Compound  Symmetry  System  Theory  EB measured from E_VBM [eV]  BE shift [eV]  ΔBE (initial-state contribution) [eV]  Screening contribution to ΔEB [eV]
MgZnO2  Pmc2_1  Mg 2p photoelectron line, reference: magnesium, in space group 194  r²SCAN  47.64  -1.86  -4.11  2.24